First-principles data

We ran DD-PBE0 on an interstitially incorporated N₂ molecule in amorphous indium-zinc oxide (In:Zn molar ratio of 1:2) (averaged over sites adjacent to voids, E_F at the CBM, relative to N₂ gas) (remark: a learned potential made the glass; not checked against measurements; without dispersion) and found that its formation energy (charge 0) is 1.68 eV.

When the gas-phase dissociative ionization e⁻ + GeMeCl3 → GeMeCl2 + Cl⁺ + 2 e⁻ is calculated with ωB97M-V//ωB97X-D3(BJ) (remark: not checked against measurements), the thermochemical threshold energy at 0 K is 17.00 eV.